DFT results

Compound, Case, Theory, Remark, Result
CHCHCHCHCH adsorbed on Si-terminated NbSi2(10-12), -, rev-vdW-DF2, this method missed its lab check, formation energy (against CH4(g) and H2(g)) 4.77 eV
bare molybdenum(110), "reaction HfCl4 → HfCl3* + Cl* at a full inhibitor layer of acetic acid (bound by AcOH → C2H3O* + O* + ½ H2; 3.9 per nm²), surface cell area 1.54 nm², p = 10 Pa", transition-state theory on optB88-vdW//r2SCAN+rVV10, not checked against measurements; an upper limit; with estimated vibrations, "log10 of the net rate per site in s⁻¹, ignoring competing reactions (150 °C) 4.2; log10 of the net rate per site in s⁻¹, ignoring competing reactions (250 °C) 4.1; log10 of the net rate per site in s⁻¹, ignoring competing reactions (350 °C) 3.7"